## V₂AlC (vanadium aluminium carbide) [No. 194], vacancy-assisted Mo migration, occupying the Al lattice site, associated with a missing Al atom
r2SCAN meta-GGA results
magnetic moment of the molybdenum atom in the minimum-energy configuration: 0 μB
ground-state relaxation volume: 0.1 Å3
minimum Mo-V distance in the ground state: 2.71 Å
minimum Mo-Al distance in the ground state: 2.85 Å